| Crystal | Space group | Method | Result |
|---|---|---|---|
| potassium molybdate | C2/m, no. 12 | r2SCAN | mean nearest-neighbour (NN) distance of molybdenum for a coordination number of 4 1.774 Å |
| Mo2ZnCdO8 | P2, no. 3 | PBEsol | mean nearest-neighbour (NN) distance of molybdenum for a coordination number of 4 1.836 Å |
| MoTa2W3B2P2 | Pm, no. 6 | PBEsol | mean nearest-neighbour (NN) distance of molybdenum for a coordination number of 4 2.322 Å; mean nearest-neighbour (NN) distance of tantalum for a coordination number of 4 2.413 Å |
| Cr2ReMoO12 | Pm | rev-vdW-DF2 | mean nearest-neighbour (NN) distance of molybdenum for a coordination number of 4 1.868 Å; mean nearest-neighbour (NN) distance of rhenium for a coordination number of 4 1.847 Å |